Computed values

[PBEsol] GeSi₅ [Imm2], at 4 GPa: maximum first-shell bond length around germanium = 2.367 Å, volumetric strain = -3.996 %
[rev-vdW-DF2] Mo₂Se₃Te [P3m1], +1.6% biaxial strain in the (0001) plane: hole eff. mass (directional harmonic avg.) = 1.060 m_e, strain energy per atom = 6.454 meV per atom, direction-averaged in-plane stress σip (positive for tension) = 2.989 GPa
[revTPSS] AlScBi₂O₆ [P4/mmm]: electron band mass = 0.16 m_e
[PBEsol] Sn₂Ge₃Si₃ [Cm], -2.4% uniaxial strain along [100]: unit-cell edge length a = 26.19 Å, cell parameter along the b axis = 4.128 Å, lattice parameter c = 7.134 Å, D_calc = 4.665 g cm⁻³, mean distance to the closest neighbouring atom = 2.426 Å, minimum first-shell distance around Sn = 2.535 Å